rev-vdW-DF2 predicts that Ti(CH3)(NH3)Cl3 adsorbed on the N/Ti-terminated TiN(100) surface (remark: this method missed its lab check) has a formation energy (against Ti(s), CH4(g), HCl(g), NH3(g) and H2(g)) of -7.23 eV.

PBEsol ΔSCF on r2SCAN+rVV10 geometries predicts that a C atom (in C2H5O; bonded to 2 H, O and C) of reacted EtOH (split into C2H5O (on Zn) and H (on O)) on hydroxylated wurtzite ZnO(0001), with 5.6 bridging OH per nm² (coverage 0.92 per nm²) (remark: the slab has an unscreened polarization field; the slab's own field lowers the top's lines by roughly 0.2 eV against the substrate's; other products may be lower) has a core-level C 1s binding energy (from the vacuum level of the adsorbate-free surface, calibrated to one measured line) of 289.44 eV.

RPBE//rev-vdW-DF2 gives Mo(CH3NCH2)(N(CH3)2)3 adsorbed on Si-terminated Mo3Si(110) (remark: the same calculation in rev-vdW-DF2 missed its lab check) a formation energy (against Mo(s), CH4(g), NH3(g) and H2(g)) of 10.92 eV.

rev-vdW-DF2 on r2SCAN+rVV10 geometries gives one H2 molecule in a-Al2O3 (remark: not checked against measurements; a learned potential made the glass) a barrier to permeation (highest point of the easiest path through the glass, relative to the free gas, median over 5 cells) of 2.06 eV and a barrier to diffusion (highest point of the easiest path through the glass, relative to the lowest site, median over 5 cells) of 1.85 eV.

RPBE on rescaled r2SCAN geometries predicts that a suspended (110)-oriented film, 0.68 nm in thickness, of MoSi2 (molybdenum disilicide) (I4/mmm) (3 atomic layers, with 5.6 H atoms/nm² adsorbed in an ordered layer on the top face) has a density of states at the Fermi level (per atom of the conductor) of 0.408 states/(eV atom).

r2SCAN+rVV10 gives a free-standing (111) film of 2 cation layers cut from polar orthorhombic (Pca21) HfO2 (polar axis c, bare) (remark: not checked against measurements) an effective coordination number in cation layer 1 (counted from the polarization's positive face) of 5.6 and an effective coordination number in cation layer 2 (counted from the polarization's positive face) of 5.7.

ωB97M-V//ωB97X-D3(BJ) gives the gas-phase dissociative ionization e⁻ + AsCl2(OtBu) → AsCl(OtBu)⁺ + Cl + 2 e⁻ (remark: not checked against measurements) a thermochemical threshold energy at 0 K of 10.72 eV.

HSE06 hybrid DFT predicts that Se incorporated on the O sublattice in anatase titanium dioxide (remark: the host's gap is unsure) has a transition level above valence band (+2/0) of 2.66 eV and a transition level below conduction band (+2/0) of 1.02 eV.